Cu2MoS4 (copper(I) tetrathiomolybdate) in P-42m, absolute temperature 300 K / r2SCAN+rVV10 / κ-weighted median phonon group velocity for transport along the least conductive direction 1.3 km s⁻¹ / median heat-carrier lifetime in the least thermally conductive direction 34 ps
Na2PtTeO6 in P-31c, absolute temperature 600 K / DFT (r2SCAN) / κ-weighted median phonon group velocity for transport along the least conductive direction 1.8 km s⁻¹ / median heat-carrier lifetime in the least thermally conductive direction 6.1 ps
BaYCuTe3 in Cmcm, absolute temperature 300 K / r2SCAN+rVV10 / κ-weighted median phonon group velocity for transport along the least conductive direction 1.5 km s⁻¹ / median heat-carrier lifetime in the least thermally conductive direction 21 ps
AlSiAsSe in P3m1, absolute temperature 300 K / r2SCAN+rVV10 / median group speed of heat-carrying modes in the direction of best heat conduction 2.3 km s⁻¹ / median phonon lifetime (heat-carrying modes, κ_max direction) 41 ps
Ti2Ge3Si in Pmma, at 600 K / DFT (r2SCAN) / median group speed of heat-carrying modes in the direction of best heat conduction 2.4 km s⁻¹ / median phonon lifetime (heat-carrying modes, κ_max direction) 4.0 ps
CrSbS4 in C2/m, at 300 K / r2SCAN+rVV10 / median group speed of heat-carrying modes in the direction of best heat conduction 3.0 km s⁻¹ / median phonon lifetime (heat-carrying modes, κ_max direction) 19 ps
Cu(IO3)(OH) in Pnma, at 300 K / r2SCAN+rVV10 / median group speed of heat-carrying modes in the direction of best heat conduction 1.7 km s⁻¹ / median phonon lifetime (heat-carrying modes, κ_max direction) 6.3 ps
Si(SO4)2 in C2/m, absolute temperature 300 K / r2SCAN+rVV10 / median group speed of heat-carrying modes in the direction of best heat conduction 5.2 km s⁻¹ / median phonon lifetime (heat-carrying modes, κ_max direction) 2.1 ps